Calculated properties

- ScIrS3 [#2]: r2SCAN+rVV10 calculated electronic band gap 0.70 eV
- Cu2ZrO3 [#1]: r²SCAN calculated electronic band gap 0.74 eV
- AgSbF8 [P-1]: optB86b-vdW calculated electronic band gap 0.84 eV
- Ba2Sb2Te5 [#14], no spin: HSEsol calculated electronic band gap 0.86 eV